Computed values

In2Al2SbAs3 (Cm); PET-OMat-S+D3(BJ) (machine-learned potential); GH: 29.08 GPa; aggregate Young's modulus Y (VRH): 74.75 GPa; ν (Hill average): 0.285; HV (empirical estimate): 4.391 GPa; longitudinal wave velocity of the polycrystalline aggregate: 4.466 km s⁻¹; polycrystalline transverse sound velocity: 2.447 km s⁻¹
ScCuTe2 (R3m); MACE-MPA-0 (machine-learned potential); GH: 22.24 GPa; aggregate Young's modulus Y (VRH): 58.49 GPa; C11: 78.29 GPa; C12: 31.02 GPa; C13: 35.93 GPa; C33: 123.1 GPa
TaIrSi (F-43m); BLYP; GH: 79.46 GPa; aggregate Young's modulus Y (VRH): 210.3 GPa; C11: 275.8 GPa; C12: 160.3 GPa; C44: 98.43 GPa
Li2AgBiS4 (I-42m); MACE-MPA-0 (machine-learned potential); GH: 8.05 GPa; aggregate Young's modulus Y (VRH): 22.33 GPa; C11: 36.56 GPa; C12: 32.06 GPa; C13: 29.57 GPa; C33: 38.31 GPa
Ba2Mg4Se5S (C2); PET-OMat-S (machine-learned potential); GH: 23.89 GPa; aggregate Young's modulus Y (VRH): 60.95 GPa; maximum zone-centre phonon frequency ω_max of the modelled cell: 285.4 1/cm; mixing energy relative to BaMg2S3 and BaMg2Se3 in the Immm structure: 0.607 meV atom⁻¹; ν (Hill average): 0.276; longitudinal wave velocity of the polycrystalline aggregate: 4.298 km s⁻¹
Rb2CaMgAs2 (P-4m2); PET-OMat-S (machine-learned potential); GH: 13.95 GPa; aggregate Young's modulus Y (VRH): 34.47 GPa; C11: 50.30 GPa; C12: 9.24 GPa; C13: 11.68 GPa; C33: 32.64 GPa
HfSe5 (Cmcm); rVV10; GH: 10.97 GPa; aggregate Young's modulus Y (VRH): 29.38 GPa; maximum zone-centre phonon frequency ω_max of the modelled cell: 272.1 1/cm; ν (Hill average): 0.339
La2Hf2O7 (lanthanum hafnium oxide) (C2/m); MACE-MPA-0 (machine-learned potential); GH: 25.70 GPa; aggregate Young's modulus Y (VRH): 70.72 GPa; maximum zone-centre phonon frequency ω_max of the modelled cell: 706.9 1/cm; ν (Hill average): 0.376; longitudinal wave velocity of the polycrystalline aggregate: 4.585 km s⁻¹; polycrystalline transverse sound velocity: 2.046 km s⁻¹
Be2ZnCdS4 (Pc); SevenNet-0 (machine-learned potential); GH: 33.64 GPa; aggregate Young's modulus Y (VRH): 86.77 GPa; ν (Hill average): 0.290; longitudinal wave velocity of the polycrystalline aggregate: 5.551 km s⁻¹; polycrystalline transverse sound velocity: 3.021 km s⁻¹; Debye temperature from elastic constants: 381.1 K
In2Ga2AlP5 (I-4m2); PET-OMAD-S (machine-learned potential); GH: 35.83 GPa; aggregate Young's modulus Y (VRH): 92.42 GPa; C11: 130.7 GPa; C12: 32.81 GPa; C13: 56.58 GPa; C33: 105.8 GPa
LaCu3Ge (Cm); PET-OMat-S (machine-learned potential); GH: 19.63 GPa; aggregate Young's modulus Y (VRH): 54.93 GPa; ν (Hill average): 0.399; longitudinal wave velocity of the polycrystalline aggregate: 3.949 km s⁻¹; polycrystalline transverse sound velocity: 1.618 km s⁻¹; Debye temperature from elastic constants: 208.8 K
YZn2Ga2 (I4/mmm); SevenNet-l3i5 (machine-learned potential); GH: 8.45 GPa; aggregate Young's modulus Y (VRH): 24.49 GPa; C11: 97.66 GPa; C12: 74.29 GPa; C13: 69.61 GPa; C33: 104.5 GPa